First-principles data

a shorted capacitor of tetragonal (P4mm) BaTiO3 (001) between Cr(001) electrodes, 17 cation planes thick, ending in BaO, bcc Cr strained to fit the film, started as one domain, polarity named as it started, planes counted from the interface that the polarization points away from
functional: r²SCAN+rVV10
remark: not checked against measurements; the film split into two opposed domains, so its polarization and field are only means
out-of-plane polar off-centering of cations relative to anions in cation plane 7: 0.09 Å
out-of-plane polar off-centering of cations relative to anions in cation plane 8: 0.08 Å
out-of-plane polar off-centering of cations relative to anions in cation plane 9: 0.03 Å
out-of-plane polar off-centering of cations relative to anions in cation plane 10: -0.01 Å
out-of-plane polar off-centering of cations relative to anions in cation plane 11: -0.05 Å
out-of-plane polar off-centering of cations relative to anions in cation plane 12: -0.10 Å

SiH3Cl adsorbed on the CH2CHCH2-precovered (3.4 nm⁻²), Co/Si-terminated CoSi(100) surface, lateral cell area: 1.17 nm²
functional: rev-vdW-DF2
remark: the layer rearranges into a higher form than its reference, and a lower one may exist; it may split as it lands
total net Bader charge summed over the adsorbate atoms: -0.27 e
ΔΦ (after minus before adsorption): 0.23 eV
largest harmonic frequency of the adsorbed species: 2136 1/cm

alpha-alumina (R-3c), chromium substituting for aluminum, charge +1, spin 1, about C1 symmetry, nucleus: O with 1 Cr at 1.87 Å and 3 Al at 1.88 to 2.01 Å, 1.87 Å from the atom with the most spin
functional: r²SCAN on HSE06 geometries
remark: in a test radical the isotropic part was over 25% off the all-electron value
a_iso(¹⁷O): 0.33 MHz
anisotropic part b of the ¹⁷O hyperfine interaction (A∥ = a_iso + 2b): 1.88 MHz

SiO2 on (1-100)-oriented SiC (4H polytype), Si atom (bonded to 3 O at 1.63 to 1.64 Å; 1.5 Å from the defect's centre; 4.1 Å into the amorphous SiO2 from the interface) at an O vacancy (charge 0; 4.6 Å into the amorphous SiO2 from the interface) in a stack
functional: r²SCAN ΔSCF on HSE06 geometries
remark: atoms' shifts narrowly missed their lab check; one small model of the interface; the frozen core made Si's shifts 12% too large in test molecules
Si 2p BE shift vs. the same atom without the defect: -0.91 eV

4-atom Nb cluster on α-cristobalite SiO2(101) at 4.9 F nm⁻², lowest-lying isomer found, unreacted with the support
functional: r²SCAN+rVV10
remark: this method missed its lab check; rests on an intact structure that is metastable against reacting with the surface
E_b = [n E_adatom/slab − E_cluster/slab − (n − 1) E_slab]/n: 3.07 eV
dissociation energy for loss of one atom as an isolated adatom: 4.16 eV
formation energy per atom with respect to bulk metal: 3.24 eV
cluster binding energy per atom with respect to atoms in vacuum (> 0 if bound): 3.52 eV
energy to split into supported clusters of 2 and 2 atoms: 4.28 eV

CH3F adsorbed on CoSi2(110) exposing both Co and Si atoms
functional: detailed balance with unit sticking on optB88-vdW//rev-vdW-DF2
remark: the same calculation in rev-vdW-DF2 missed its lab check on binding energies
common logarithm of the desorption rate coefficient k_des in s⁻¹ at 200 °C: 11.5
common logarithm of the desorption rate coefficient k_des in s⁻¹ at 300 °C: 11.9
common logarithm of the desorption rate coefficient k_des in s⁻¹ at 400 °C: 12.2

an As vacancy with added S near the interface of Al2O3 on cation-terminated In0.5Ga0.5As(001), 2.0 Å into the In0.5Ga0.5As from interface 1, the upper cation-terminated (001) face of In0.5Ga0.5As against Al2O3
functional: HISS
remark: one site in one model; one charge is only metastable; the same calculation in HSE06 missed its lab check
defect transition level (+1/0) above E_V of In0.5Ga0.5As: 1.70 eV
defect transition level (+1/-1) above E_V of In0.5Ga0.5As: 1.61 eV
defect transition level (0/-1) above E_V of In0.5Ga0.5As: 1.51 eV

gaseous TeMe(NEt2), name: (diethylamido)(methyl)tellurium
functional: ωB97X-D3(BJ)
ZPE: 4.798 eV

CH2C(CH2)N(a) → CH2CN(a) + CH2(a), HfN(100), Hf/N termination
functional: optB88-vdW//rev-vdW-DF2
remark: not checked against measurements
ΔE of reaction with adsorbates at infinite separation: 0.59 eV

zinc-blende InP (F-43m), P on In's site next to a vacancy of In, charge -1, atom: In with 4 P at 2.52 to 2.60 Å, 4.0 Å from the defect
functional: r2SCAN
ground-state Bader charge of In: 0.79 e
defect-induced change in the Bader charge on indium: -0.03 e

Al(acac)(CH3)2 adsorbed on Rh(100), acac: acetylacetonate
functional: rev-vdW-DF2
remark: this method missed its lab check on binding energies
Gibbs free energy change on adsorption (harmonic) at 200 °C and 10 Pa: -0.83 eV
Gibbs free energy change on adsorption (harmonic) at 300 °C and 10 Pa: -0.49 eV
Gibbs free energy change on adsorption (harmonic) at 400 °C and 10 Pa: -0.16 eV

IGZO (InGaZnO4) (P2/m), oxygen–oxygen complex (O_i–O_i), ordered-cation model, N↑ − N↓ equivalent to 1 μB at q = -1 and 0 μB at q = -2
functional: HSE06 + one-dimensional multiphonon theory
remark: one charge is never the lowest (negative U); the pair isn't bound at some charges; other routes probably dominate; such values missed their lab check badly, and real capture can be far faster
σ_n(T = 300 K) for direct multiphonon capture of an electron at a defect of charge -1: 5.3e-19 cm²
σ_n(T = 150 K) for direct multiphonon capture of an electron at a defect of charge -1: 2.2e-19 cm²
σ_n(T = 450 K) for direct multiphonon capture of an electron at a defect of charge -1: 7.3e-19 cm²
electron capture coefficient C_n at 300 K by direct multiphonon capture, initial charge state -1: 1.2e-11 cm³/s
E_a of the electron capture cross section around 300 K, defect initially in charge state -1: 0.02 eV